{"formula": "ZrNi6Si4", "sg": "P-6m2", "case": "Ga incorporated on the Si sublattice (6-fold site), 1 out of 12", "xc": "HISS", "density of states within about 0.4 eV of the Fermi level [states/eV per atom]": 0.342}
{"formula": "Sr2Zn4InAl3", "sg": "P-4m2", "case": "neutral Al interstitial, 30-atom cell", "xc": "BEEF-vdW", "density of states within about 0.4 eV of the Fermi level [states/eV per atom]": 0.330}
{"formula": "Ag2TeSe4", "sg": "Pbam", "case": "As substituting for Se (2-fold site), 1 in 16", "xc": "mBEEF", "remark": "doubtful: the cells may differ in a second way, such as a distortion that only some of them made, so their differences needn't come from the stated change", "density of states within about 0.4 eV of the Fermi level [states/eV per atom]": 0.392}
{"formula": "Nb4Mn3Fe", "sg": "Pmmm", "case": "neutral Nb-on-Mn antisite (site 1 of 2), 32-atom cell", "xc": "GGA-PBEsol", "density of states within about 0.4 eV of the Fermi level [states/eV per atom]": 0.726, "spin polarisation near the Fermi level [%]": 14.41, "net spin moment of the cell [μB]": 1.337, "largest spin moment on one atom [μB]": 0.594}
{"formula": "In5Se8", "sg": "I-4m2", "xc": "r2SCAN+SOC", "density of states within about 0.4 eV of the Fermi level [states/eV per atom]": 0.538}
{"formula": "YPt5Al2", "sg": "Fmmm", "xc": "SOGGA11", "density of states within about 0.4 eV of the Fermi level [states/eV per atom]": 0.231}
{"formula": "IrCo3Si2", "sg": "Pmc21", "case": "neutral Si vacancy (10-fold site), 24-atom cell", "xc": "SOGGA", "density of states within about 0.4 eV of the Fermi level [states/eV per atom]": 1.033, "spin polarisation near the Fermi level [%]": -29.91, "net spin moment of the cell [μB]": 9.696, "largest spin moment on one atom [μB]": 1.229}
{"formula": "LaFeAl4", "sg": "Pmma", "xc": "optPBE-vdW", "density of states within about 0.4 eV of the Fermi level [states/eV per atom]": 0.611}
{"formula": "WAl5", "sg": "P6_322", "case": "Pb incorporated on the W sublattice, 1 out of 8", "xc": "mBEEF", "density of states within about 0.4 eV of the Fermi level [states/eV per atom]": 0.294}
{"formula": "Y2Pd9Te", "sg": "P4/mmm", "case": "Zr incorporated on the Y sublattice, 1 out of 4", "xc": "BEEF-vdW", "density of states within about 0.4 eV of the Fermi level [states/eV per atom]": 0.475}
{"formula": "AgCuGa", "sg": "P-6m2", "xc": "r²SCAN", "density of states within about 0.4 eV of the Fermi level [states/eV per atom]": 0.281}
{"formula": "CaPtAs", "sg": "P-6m2", "case": "neutral Ca vacancy defect, 24-atom host supercell", "xc": "r²SCAN", "remark": "doubtful", "density of states within about 0.4 eV of the Fermi level [states/eV per atom]": 0.431}